DFT results

near-interface C dangling bond with three Si back-bonds at nitrided SiO2 on polar-face 4H-SiC, 1.0 Å into the 4H-SiC from interface 2, the C face, (000-1), of 4H-SiC against nitrided SiO2 | TASK (remark: one site in one model; shallow levels aren't counted) | equilibrium charge state for EF = E_VBM of 4H-SiC 0.00 e | q(EF = EC), 4H-SiC -1 e